With r2SCAN+SOC, we obtain for CeS₂Cl₂ (C2/m) a r2SCAN gap with the coupling of 0.55 eV. Calculations on Sc₄FePd₃ (P4/mmm) with r2SCAN yield a resistivity times mean free path along worst axis of 17.0 ×10⁻¹⁶ Ω m² and a spin polarisation of current of 36 %. Calculations on NaScB₂O₅ (P2₁/c) with r2SCAN yield a bulk over shear modulus of 1.66, a longitudinal sound speed of 6.67 km/s, a transverse sound speed of 3.86 km/s, a mean sound speed of 4.28 km/s, a Debye temperature of 574 K and a minimum lattice thermal conductivity of 1.6 W/(m K). Calculations on (NH₄)₂SrFe(CN)₆·2H₂O (C2/c) with HSE06 yield a calculated least direct gap of 5.95 eV and a calculated band gap with spin-orbit coupling of 5.87 eV.